First-principles data

Formula & System & Theory & Remark & Dissociation energy at 0 K [eV] \\
\hline
gas-phase dissociation GeMe3(OMe)⁺ → GeMe2(OMe) + CH3⁺ & - & ωB97M-V//ωB97X-D3(BJ) & not checked against measurements & 4.27 \\
gas-phase dissociation Y(EtCp)2⁻ → Y(EtCp)⁻ + EtCp & - & ωB97M-V//ωB97X-D3(BJ) & not checked against measurements; spin-contaminated & 4.05 \\
gas-phase dissociation SiH3CH2SiH2Me⁺ → SiH3CHSiH2CH3 + H⁺ & parent molecule: 1,3-disilabutane & ωB97M-V//ωB97X-D3(BJ) & not checked against measurements & 8.03 \\
gas-phase dissociation 2-C5F8⁺ → CF3CCCF2CF2⁺ + F & parent molecule: octafluoro-2-pentyne & ωB97M-V//ωB97X-D3(BJ) & not checked against measurements & 2.52 \\
the gas-phase dissociation ZnH(SH)⁺ → ZnH⁺ + SH & - & ωB97M-V//ωB97X-D3(BJ) & not checked against measurements & 1.92 \\
Fe(CO)3⁺ + F dissociation pathway of isolated FeF(CO)3⁺ & - & ωB97M-V//ωB97X-D3(BJ) & not checked against measurements & 3.93 \\
formation of H⁺ and TiH2Cl by cleavage of the rearranged molecular ion TiH3Cl⁺ in the gas phase & - & ωB97M-V//ωB97X-D3(BJ) & not checked against measurements & 7.94 \\
gas-phase dissociation GeMeF⁺ → GeMe⁺ + F & - & ωB97M-V//ωB97X-D3(BJ) & not checked against measurements & 3.33 \\
unimolecular decomposition RuH2(PF3)3⁻ → PF3 + RuH2(PF3)2⁻ in vacuum & - & ωB97M-V//ωB97X-D3(BJ) & not checked against measurements & 1.96 \\
gas-phase dissociation AlCl3(AsH3)⁻ → AlCl2(AsH3)⁻ (as loosely held pieces) + Cl & - & ωB97M-V//ωB97X-D3(BJ) & not checked against measurements & 3.89 \\
the gas-phase dissociation SiH2(OEt)⁻ → SiH(OEt)⁻ + H & - & ωB97M-V//ωB97X-D3(BJ) & not checked against measurements & 3.30 \\
gas-phase dissociation ZrCpCl⁻ → ZrCl⁻ + Cp & - & ωB97M-V//ωB97X-D3(BJ) & not checked against measurements; a ground state's spin is unsure & 4.53 \\
gas-phase dissociation Zr(vinyl)Cl3⁻ → Zr(vinyl)Cl2⁻ (rearranged) + Cl & - & ωB97M-V//ωB97X-D3(BJ) & not checked against measurements & 3.95 \\
gas-phase dissociation SiCl2(NEtMe)⁻ → SiCl2 + NEtMe⁻ & - & ωB97M-V//ωB97X-D3(BJ) & not checked against measurements & 3.92 \\
gas-phase dissociation InMeI⁺ → InMe⁺ + I & - & ωB97M-V//ωB97X-D3(BJ) & not checked against measurements & 2.34 \\
loss of Cl⁺ from gas-phase AlH2Cl⁺ leaving neutral AlH2 & - & ωB97M-V//ωB97X-D3(BJ) & not checked against measurements & 7.47 \\
gas-phase dissociation SeCl(NHMe)⁺ → Se(NHMe) + Cl⁺ & - & ωB97M-V//ωB97X-D3(BJ) & not checked against measurements & 7.13 \\
the gas-phase dissociation InF3(SMe2)⁻ → InF2(SMe2) + F⁻ & - & ωB97M-V//ωB97X-D3(BJ) & not checked against measurements & 2.79 \\
the gas-phase dissociation Ti(SiH3)(OMe)3⁻ → Ti(OMe)3⁻ + SiH3 & - & ωB97M-V//ωB97X-D3(BJ) & not checked against measurements & 2.93 \\
splitting of W(CO)2(NO)⁺ in vacuum into neutral W(CO)2 and the NO cation & - & ωB97M-V//ωB97X-D3(BJ) & not checked against measurements & 5.52 \\
gas-phase dissociation AsH2(NHMe)⁺ → AsH2 + NHMe⁺ (rearranged) & - & ωB97M-V//ωB97X-D3(BJ) & not checked against measurements & 0.21 \\
RuO(OH)⁺ + OH dissociation channel of isolated RuO(OH)2⁺ & - & ωB97M-V//ωB97X-D3(BJ) & not checked against measurements & 2.35 \\
loss of Cl⁺ from gas-phase BCl(OH2)⁺ leaving neutral B(OH2) & - & ωB97M-V//ωB97X-D3(BJ) & not checked against measurements & 10.81 \\
gas-phase dissociation HfCp2H2⁻ → HfCpH2 + Cp⁻ & - & ωB97M-V//ωB97X-D3(BJ) & not checked against measurements & 3.34 \\
gas-phase dissociation MgCpH⁻ → MgH + Cp⁻ & - & ωB97M-V//ωB97X-D3(BJ) & not checked against measurements; more diffuse functions might bind the anion more; the ion is at best metastable & 1.64 \\
gas-phase fragmentation of the TaClBr⁻ anion to Br⁻ and neutral TaCl & - & ωB97M-V//ωB97X-D3(BJ) & not checked against measurements; includes a large, rough spin-orbit shift; a ground state's spin is unsure & 2.66 \\
gas-phase dissociation GaMe(O2CH)⁻ → Ga(O2CH) + CH3⁻ & - & ωB97M-V//ωB97X-D3(BJ) & not checked against measurements & 2.61 \\
gas-phase dissociation MnCpF⁻ → MnF + Cp⁻ & - & ωB97M-V//ωB97X-D3(BJ) & not checked against measurements; a ground state's spin is unsure; the ion may have a lower form & 1.72 \\
gas-phase dissociation BCl2(OMe)⁺ → BCl2 + OCH3⁺ (rearranged) & - & ωB97M-V//ωB97X-D3(BJ) & not checked against measurements & 2.07 \\
GeClBr⁻ + Cl dissociation channel of isolated GeCl2Br⁻ & - & ωB97M-V//ωB97X-D3(BJ) & not checked against measurements & 4.30 \\
the gas-phase dissociation Se(OH)2⁺ → Se(OH)⁺ + OH & - & ωB97M-V//ωB97X-D3(BJ) & not checked against measurements & 3.22 \\
the gas-phase dissociation Hf(CF3)Cl3⁺ (rearranged) → HfCl3 + CF3⁺ & - & ωB97M-V//ωB97X-D3(BJ) & not checked against measurements & 2.32 \\